hexagonal PuAl3 (space group P63/mmc) | r²SCAN | Pu 6d PDOS per atom integrated over occupied states 3.3 | centre of gravity of the occupied Pu 6d states with respect to the Fermi energy -2.59 eV | Pu 5f PDOS per atom integrated over occupied states 5.3 | centre of gravity of the occupied Pu 5f states with respect to the Fermi energy -0.95 eV | Al 3p PDOS per atom integrated over occupied states 1.8 | centre of gravity of the occupied Al 3p states with respect to the Fermi energy -2.77 eV
Ra6Po5 (space group C2/m) | r2SCAN+rVV10 | cohesive energy per atom 3.57 eV/atom | ρ_calc 6.80 g cm⁻³ | formation energy per atom including spin-orbit coupling -1.464 eV/atom
Pt2PdMg3Sc3 (space group P-62m, #189) | r²SCAN | Sc 3d PDOS per atom integrated over occupied states 1.8 | centre of gravity of the occupied Sc 3d states with respect to the Fermi energy -2.17 eV | Pd 4d PDOS per atom integrated over occupied states 9.6 | centre of gravity of the occupied Pd 4d states with respect to the Fermi energy -3.68 eV | Pt 5d PDOS per atom integrated over occupied states 9.2 | centre of gravity of the occupied Pt 5d states with respect to the Fermi energy -3.67 eV
Sn2Al3NiSc3 (space group P-62m, #189) | r²SCAN | Sc 3d PDOS per atom integrated over occupied states 1.9 | centre of gravity of the occupied Sc 3d states with respect to the Fermi energy -2.06 eV | Ni 3d PDOS per atom integrated over occupied states 8.9 | centre of gravity of the occupied Ni 3d states with respect to the Fermi energy -2.49 eV | Al 3p PDOS per atom integrated over occupied states 2.4 | centre of gravity of the occupied Al 3p states with respect to the Fermi energy -3.72 eV
PbCa3Te4 (space group Cmmm, #65) | r2SCAN+rVV10 shifted to the HSE06 gap | direct absorption edge (α = 1 μm⁻¹) 3.01 eV | computed offset of the absorption onset above the band gap 0.32 eV | direct absorption edge (α = 10 μm⁻¹) 3.32 eV | linear absorption coefficient (direct transitions, 589 nm) 0.00 per μm | theoretical maximum power conversion efficiency of a 0.5 μm thick solar cell from direct absorption 4.5 %
C8H8HoNO9 (space group P-1, #2) | r2SCAN+rVV10 | electron m* at 17° relative to [10−1] 2.9 m0 | effective electron mass along a direction 6° from [010] 4.5 m0 | electron m* at 25° relative to [101] 5.7 m0
Tl2InPuBr8 (space group P2/m) | r2SCAN+rVV10 | μ0M 0.14 T
Al2InBr8 (space group C2/m, #12) | r2SCAN+rVV10 | Néel temperature TN 51 K | magnetic ordering temperature in the mean-field approximation 79 K | Weiss temperature θW -87 K | bandwidth of the spin-wave dispersion 44 meV | largest spin-wave velocity 44 km s⁻¹ | smallest spin wave velocity 13 km s⁻¹